Calculated properties

[r2SCAN+rVV10] tetragonal Ba₂Nb₅O₉(001)/cubic BeTe(100) stack, coincidence cell 2 (remark: this method failed a lab check: work of separation): work of separation = 1.52 J/m²
[HSE06 + SOC] interface of Ga0.75In0.25As with Al0.3125In0.6875P, pseudomorphic on Ga0.75In0.25As(001): electron barrier from the first layer into the second = 0.596 eV, hole barrier from the first layer into the second = 0.611 eV, theoretical first layer's gap = 0.883 eV, theoretical second layer's gap = 2.09 eV
[r2SCAN+rVV10] cubic Ir(111)/cubic ZrC(100) stack: work of separation = 3.69 J/m², shortest distance across = 2.10 Å, contact potential = 1.48 eV
[DFT (PBEsol)] tetragonal ditungsten boride (W₂B) in I4/mcm, no. 140: formation energy = -0.3 eV per atom; vs observed: formation enthalpy -0.226 eV/atom (tetragonal C16 CuAl2-type, 298 K)